r²SCAN run on La2MnPt9 in P4/mmm finished: NN Mn–Pt separation = 2.74 Å, nearest-neighbour spacing d(Pt–Pt) = 2.74 Å, NN La–Pt separation = 2.93 Å
r²SCAN run on Sc3MgAu4 in R-3m finished: NN Sc–Au separation = 2.85 Å, NN Mg–Au separation = 2.93 Å
r²SCAN run on CsPaMoO6 in Imma finished: NN Mo–O separation = 1.90 Å, NN Pa–O separation = 2.15 Å, NN Cs–O separation = 3.37 Å
r²SCAN run on Ni2BeSi2 in P-3m1 finished: NN Ni–Si separation = 2.26 Å, NN Ni–Be separation = 2.29 Å
r²SCAN run on YScRh4 in F-43m finished: nearest-neighbour spacing d(Rh–Rh) = 2.61 Å, NN Sc–Rh separation = 3.07 Å, NN Y–Rh separation = 3.07 Å
r²SCAN+U run on Ag3PuF8 in C2/m finished: NN Ag–F separation = 2.19 Å, NN Pu–F separation = 2.22 Å
r²SCAN+rVV10 run on claudetite (As2O3) finished: NN As–O separation = 1.78 Å
r²SCAN run on Rb2Cu2PuS4 in C2/m finished: NN Cu–S separation = 2.31 Å, NN Pu–S separation = 2.71 Å, NN Rb–S separation = 3.32 Å
r²SCAN run on YPd5Ga7 in Imm2 finished: nearest-neighbour spacing d(Ga–Ga) = 2.48 Å, NN Pd–Ga separation = 2.49 Å, NN Y–Ga separation = 2.94 Å
r²SCAN run on NbCo4In in F-43m finished: nearest-neighbour spacing d(Co–Co) = 2.40 Å, NN Nb–Co separation = 2.83 Å, NN Co–In separation = 2.84 Å
r²SCAN run on Sc2PtZn2 in Cmmm finished: nearest-neighbour spacing d(Zn–Zn) = 2.43 Å, NN Pt–Zn separation = 2.67 Å, NN Sc–Zn separation = 2.83 Å
r²SCAN run on YAcCu2Ge2 in P-3m1 finished: NN Cu–Ge separation = 2.48 Å, NN Y–Cu separation = 3.02 Å, NN Ac–Ge separation = 3.32 Å
r²SCAN run on SrMg2Al9 in R-3m finished: nearest-neighbour spacing d(Al–Al) = 2.69 Å, NN Mg–Al separation = 3.13 Å, NN Sr–Al separation = 3.21 Å
r²SCAN+rVV10 run on NaTlHgS2 in C2/m finished: NN Hg–S separation = 2.46 Å, NN Na–S separation = 2.73 Å, NN Tl–S separation = 2.93 Å
r²SCAN+rVV10 run on Rb8O3F2 in C2/m finished: NN Rb–O separation = 2.66 Å, NN Rb–F separation = 2.85 Å
r²SCAN run on MoNi2Rh6 in C2/m finished: NN Mo–Rh separation = 2.59 Å, NN Ni–Rh separation = 2.61 Å, nearest-neighbour spacing d(Rh–Rh) = 2.63 Å